Q: What does rev-vdW-DF2 give for the reaction RuH2(PF3)4(g) + 1/2 O2(g) → Ru(s) + 4 PF3(g) + H2O(g) (remark: this method missed its lab check, putting depositions too far uphill)?
A: The E_elec(products) − E_elec(reactants) is -0.30 eV, the ΔG at 200 °C with each gas at 1 bar is -3.03 eV, the ΔG at 300 °C with each gas at 1 bar is -3.58 eV and the ΔG at 400 °C with each gas at 1 bar is -4.11 eV.

Task: estimate the RPBE//rev-vdW-DF2 result for the reaction AlH3(N(CH3)3)(g) + MoO2I2(g) → Mo(s) + 1/2 AlI3(g) + 1/2 AlI(g) + HCN(g) + 2 CO(g) + 11/2 H2(g) (remark: this method missed its lab check, putting depositions too far uphill).
Answer: E_elec(products) − E_elec(reactants) 4.95 eV, ΔG at 200 °C with each gas at 1 bar -0.90 eV, ΔG at 300 °C with each gas at 1 bar -1.90 eV and ΔG at 400 °C with each gas at 1 bar -2.91 eV